Calculated properties

cubic ZnNiCoGe (F4̄3m, #216) by r²SCAN => log-log slope of magnetic moment versus volume 1.09, incompressibility K 169 GPa
rock-salt vanadium nitride by r²SCAN => log-log slope of magnetic moment versus volume 1.91, incompressibility K 270 GPa; vs observed: VN (B1, Fm-3m): bulk modulus 268 GPa (film on MgO substrate)
La2ScIn2 (C2/m) by r²SCAN => log-log slope of magnetic moment versus volume 1.43, incompressibility K 48.3 GPa
cubic AuCo₅S₈ (F4̄3m, #216) by r²SCAN => log-log slope of magnetic moment versus volume 1.50, incompressibility K 116 GPa